When Ruddlesden-Popper ZrBa2O4 [I4/mmm] (+4.5% shear strain between [110] and [001]) is calculated with HSE06, the calculated E_gap is 4.62 eV. When Sc2PdAl6 [P-3m1] (on the lattice of Y2PdAl6) is calculated with PBEsol, the calculated E_gap is 0.00 eV. When BaMg2SbBi [P3m1] is calculated with r2SCAN, the softest optical mode frequency at q = 0 (negative if unstable) is 61.09 cm⁻¹, the average lattice thermal conductivity at 300 K is 4.991 W/mK, the κ_ph(300 K) perpendicular to the c axis is 5.406 W/mK, the lattice thermal conductivity κ_L along c at 300 K is 4.162 W/mK and the isotopically pure lattice thermal conductivity κ_pure at 300 K, averaged over x, y and z is 5.053 W/mK. We ran PBEsol on B4 MgSe and found that its average lattice thermal conductivity at 300 K is 15.65 W/mK, its κ_ph(300 K) perpendicular to the c axis is 14.71 W/mK, its lattice thermal conductivity κ_L along c at 300 K is 17.52 W/mK and its isotopically pure lattice thermal conductivity κ_pure at 300 K, averaged over x, y and z is 16.66 W/mK. We ran PBEsol on ordered Ga0.75Al0.25 [Pm-3m] (remark: doubtful) and found that its mean magnitude of the group velocity on the Fermi surface is 11.63 10⁵ m/s. When Ti2Hf2N4SO [Amm2] is calculated with r2SCAN (remark: doubtful: the cell and its end members may not have kept one structure), the mixing energy relative to HfTiN2O and HfTiN2S in the I4mm structure is 68.70 meV atom⁻¹. We ran PBEsol on CuInTe2 [I-42d] (remark: without LO-TO splitting) and found that its highest optical phonon frequency at Γ is 180 cm⁻¹. When GeSi2 [P-3m1] (+1.5% biaxial strain in the (0001) plane) is calculated with PBEsol, the calculated lowest direct band-gap energy E_dir is 0.780 eV.